[rVV10] YLa2Cl3 in C2/m: average distance between Y and its 3 nearest neighbours = 2.737 Å, average distance between La and its 3 nearest neighbours = 2.958 Å